Computed values

[GGA-PBEsol] Br2 Cl2 Cu1 Rb2 (#64), (001) surface, 3.6 Å thick film: conduction band minimum below the vacuum level = 4.93 eV
[r2SCAN meta-GGA] Ge2 Se2 Sn1 Te1 (#36), (100) surface, 8.7 Å thick film: conduction band minimum below the vacuum level = 3.86 eV
[HSE06 hybrid DFT] ordered In0.25Ga0.5Al0.25P (#156), (11-20) surface, 5.9 Å thick film: conduction band minimum below the vacuum level = 4.26 eV
[GGA-PBEsol] chalcopyrite zinc tin nitride, (110) surface, 8.4 Å thick film: conduction band minimum below the vacuum level = 5.00 eV
[r2SCAN meta-GGA] Ge1 O4 Ti1 (#12), (110) surface, 3.5 Å thick film: conduction band minimum below the vacuum level = 4.75 eV
[GGA-PBEsol] magnesium zirconate (#148), (11-20) surface, 8.0 Å thick film: conduction band minimum below the vacuum level = 2.82 eV
[HSE12s] SnGe (P63mc), (10-10) surface, 11.2 Å film, hydrogen-capped (remark: doubtful: this k-mesh is coarse for a metal): conduction band minimum below the vacuum level = 3.74 eV
[r²SCAN+D3(BJ)-ATM] F5 Rb2 Ti1 (#71), (010) surface, 6.3 Å thick film: conduction band minimum below the vacuum level = 1.86 eV
[DFT-LDA] Ge2 O6 Zr1, film with its surfaces parallel to the (10-11) planes, about 12 Å thick, orientation given in the ordered crystal's axes, with selenium in place of the outermost oxygen: conduction band minimum below the vacuum level = 4.03 eV
[r²SCAN+D3(BJ)-ATM] Bi1 N1 O4 (#39), 2D form, thickness 1 layer: conduction band minimum below the vacuum level = 5.11 eV
[GGA-PBEsol] barium hexafluorotitanate, film with its surfaces parallel to the (11-20) planes, ~7 Å thick, outermost F replaced by Br: conduction band minimum below the vacuum level = 5.17 eV
[r2SCAN meta-GGA] yttrium sesquiselenide (#15), (010) surface, 18.0 Å thick film: conduction band minimum below the vacuum level = 3.66 eV